Simulation summary

Formula & Functional & Remark & Activation enthalpy at 298 K relative to the separated reactants on the singlet surface [kJ/mol] \\
\hline
the gas-phase oxidative addition Pt(PF3)3 + HCl → PtHCl(PF3)3 & PBE0-D3(BJ)//ωB97X-D3(BJ) & the same calculation in ωB97M-V missed its lab check on activation energies & 42.1 \\